Computed values

At the r²SCAN+rVV10 level, a short-circuited capacitor of tetragonal P4mm PbZr₀.₅Ti₀.₅O₃(001) with TiC(001) electrodes (16 cation planes thick, ending in (Zr,Ti)O2 below and PbO above, ordered alloy, rock-salt TiC strained to fit the film, abrupt single-domain model, polarized toward the top interface, planes counted from the interface that the polarization points away from) (remark: not checked against measurements; the electrode is strained by up to 7.7%) shows a polar cation–anion off-centring along the film normal in cation layer 13 of 0.32 Å, a polar cation–anion off-centring along the film normal in cation layer 14 of 0.39 Å, a polar cation–anion off-centring along the film normal in cation layer 15 of 0.31 Å and a polar cation–anion off-centring along the film normal in cation layer 16 of 0.34 Å.
According to r²SCAN+rVV10, a shorted capacitor of tetragonal (P4mm) BaTiO3 (001) on SrO-ended SrRuO3(001) and under TiN(001) (17 cation planes thick, ending in TiO2, cubic perovskite SrRuO3 and rock-salt TiN strained to fit the film, abrupt single-domain model, polarized away from the top interface, reached by spontaneous reversal from the opposite polarity, planes counted from the interface that the polarization points away from) (remark: not checked against measurements; the top electrode is strained by up to 6.1%) has a polar cation–anion off-centring along the film normal in cation layer 13 of 0.15 Å, a polar cation–anion off-centring along the film normal in cation layer 14 of 0.13 Å, a polar cation–anion off-centring along the film normal in cation layer 15 of 0.14 Å, a polar cation–anion off-centring along the film normal in cation layer 16 of 0.14 Å and a polar cation–anion off-centring along the film normal in cation layer 17 of 0.11 Å.
At the r²SCAN+rVV10 level, a metal–ferroelectric–metal stack (P4mm PbTiO₃ (001) film, NiAl (001) electrodes with Ni termination, short-circuited) (16 cation planes thick, ending in TiO2 below and PbO above, CsCl-type NiAl strained to fit the film, abrupt single-domain model, polarized away from the top interface, planes counted from the interface that the polarization points away from) (remark: not checked against measurements) shows a polar cation–anion off-centring along the film normal in cation layer 13 of 0.27 Å, a polar cation–anion off-centring along the film normal in cation layer 14 of 0.20 Å, a polar cation–anion off-centring along the film normal in cation layer 15 of 0.24 Å and a polar cation–anion off-centring along the film normal in cation layer 16 of 0.13 Å.